Calculated properties

Task: estimate the DFT (r2SCAN) result for MgNaPO4 in #62.
Answer: Mg NQCC (absolute value) 7.16 MHz, highest nuclear quadrupole resonance frequency of magnesium 2.04 MHz, EFG V_zz (P) -0.95 ×10²¹ V/m² and EFG asymmetry parameter η at the P site 0.53

Q: What does DFT (r2SCAN) give for HfTa2Ru in Immm?
A: The Ta NQCC (absolute value) is 729 MHz, the highest nuclear quadrupole resonance frequency of tantalum is 155 MHz, the EFG V_zz (Ru) is 5.30 ×10²¹ V/m², the EFG asymmetry parameter η at the Ru site is 0.95, the Ru NQCC (absolute value) is 59.0 MHz and the highest nuclear quadrupole resonance frequency of ruthenium is 15.7 MHz.

Q: What does DFT (r2SCAN) give for GaInMg5 in #15?
A: The Ga NQCC (absolute value) is 34.4 MHz and the highest nuclear quadrupole resonance frequency of gallium is 17.4 MHz.

Task: estimate the DFT (r2SCAN) result for Sr2ScPt7P3 in I-4m2.
Answer: Sc NQCC (absolute value) 0.912 MHz and highest nuclear quadrupole resonance frequency of scandium 0.195 MHz